With r2SCAN ΔSCF on r2SCAN+rVV10 geometries, we obtain for a surface Zr atom (bonded to 6 O, and to P of the adsorbate; 1.6 Å below the adsorbate-free surface's top heavy atom) beside intact adsorbed PH3 on monoclinic ZrO2(-111) hydroxylated to 4.5 bridged OH groups/nm² (areal coverage of 0.75 per square nanometer) (remark: its lab check passed, but had no case like this; its calibration, in a metal, may not carry over; less sure for a transition metal in a compound) a BE(Zr 3d5/2) relative to E_vac of the surface prior to adsorption (single-line experimental calibration) of 185.83 eV.